Calculated properties

## OH-terminated α-cristobalite SiO$_{2}$(101) with 4.9 OH nm⁻² as single silanols, reaction O-GeI3* + H → O-GeI2* + HI (ligand's removal by a hydrogen atom; following O-H* + GeI4 → O-GeI3* + HI; the grafted Ge is bonded to one O of the surface), 1.63 nm² cell
r²SCAN+rVV10 results
ε$_{HOMO}$ of the starting slab relative to the vacuum level: -7.14 eV
vacuum-aligned lowest empty level of the slab before the surface reaction: -4.02 eV
vacuum-referenced highest occupied level of the reacted slab once any volatile product has desorbed: -6.40 eV
vacuum-referenced LUMO level of the slab after the step and desorption of any gaseous product: -5.23 eV

## clean (1-102) face of α-phase Al$_{2}$O$_{3}$, etch step *Al + *OH + HF(g) → *Al-F + H2O(g) (HF turning OH into H2O; once the site has reacted with 1 HF), 1.22 nm² cell
r²SCAN+rVV10 results
position of the slab's highest filled level prior to reaction, with the vacuum level set to zero: -6.79 eV
LUMO level of the slab before the etch step (E$_{vac}$ = 0): -2.07 eV
transition-state shift in the cell's outward dipole moment, referenced to the surface before the step: -0.09 e Å

## Si0.5Ge0.5(100), with OH on each dimer's Si and H on its Ge, on alternate sides of the row, etch step (*Ge)2(*GeH)Si(OH) + H2O(g) → (*Ge)2Si(OH)2 + *GeH2 (H2O breaking the Si-Ge dimer bond), at the Si that starts bonded to O at 1.66, Ge at 2.39, Ge at 2.39 and Ge at 2.46 Å, whose 2.46 Å bond breaks, 1.22 nm² cell
r²SCAN+rVV10 results
remark: its k-points omit Γ, so the gap may be too wide; one random arrangement of the alloy
position of the slab's highest filled level prior to reaction, with the vacuum level set to zero: -4.72 eV
LUMO level of the slab before the etch step (E$_{vac}$ = 0): -3.24 eV

## H/Si(110) at a coverage of one H on every top-layer Si atom, etch step (*Si)(*SiH)SiI2 + HI(g) → (*Si)SiI3 + *SiH2 (HI breaking the Si-Si chain bond; once the site has reacted with 1 HI), 1.25 nm² cell
r²SCAN+rVV10 results
remark: its k-points omit Γ, so the gap may be too wide
position of the slab's highest filled level prior to reaction, with the vacuum level set to zero: -5.56 eV
LUMO level of the slab before the etch step (E$_{vac}$ = 0): -3.80 eV

## H/Ge(111) at a coverage of one H on every top-layer Ge atom, etch step (*Ge)GeF3 + F2(g) → *GeF + GeF4(g) (F2 breaking the last Ge-Ge back bond; once the site has reacted with 2 HF), 1.25 nm² cell
r²SCAN+rVV10 results
remark: its k-points omit Γ, so the gap may be too wide; may include the relief of strain in an etched pit
vacuum-referenced energy of the slab's highest occupied state after reaction and desorption of any volatile product: -4.88 eV
vacuum-referenced energy of the slab's lowest unoccupied state after reaction and desorption of any volatile product: -3.28 eV